DFT results

With MACE-MPA-0+D3(BJ) (machine-learned potential), we obtain for ordered In0.8Al0.2As in #82 (remark: without LO-TO splitting) a maximum zone-center phonon frequency (no LO-TO splitting) of 342 cm⁻¹.
Calculations on an Y-on-Pd substitution (Y_Pd) (next to 5 Pd and 5 Ti) in Ti3Pd5 in #123 (sublattice concentration 1/20) with SOGGA yield a density of states within about 0.4 eV of the Fermi energy of 0.839 states/eV per atom.
With HSE06 hybrid DFT, we obtain for a (11-20)-oriented surface of Mn3Fe2Co2 in #166 (3.6 Å thick film) (remark: doubtful) an E_vac − E_F of 3.61 eV.
Calculations on ordered SiTe0.25S1.75 in #1 with rev-vdW-DF2 (remark: doubtful: the cell and its end members may not have kept one structure) yield a mixing energy relative to SiS2 and SiTe2 in the Ibam structure of 15.50 meV atom⁻¹.
Calculations on BaMgGaSn2 in #119 with r2SCAN meta-GGA yield a density of states within about 0.2 eV of the Fermi energy of 0.458 states/eV per atom.
With HSE06 hybrid DFT, we obtain for a (1 0 0)-oriented surface of FePtCu in #44 (5.4 Å thick film) (remark: doubtful) a spin polarization near E_F of -21.11 %.
With HSE06 hybrid DFT, we obtain for the (11-20) surface of CaCu2Al in R3m (8.3 Å film) (remark: doubtful: it includes the strain energy of another functional's geometry) a surface energy γ of 1.09 J m-2.
With HSE06 hybrid DFT, we obtain for a (1 0 0)-oriented surface of ZrNi5B2 in #71 (6.7 Å thick film) (remark: doubtful: it includes the strain energy of another functional's geometry) a surface energy γ of 2.45 J m-2.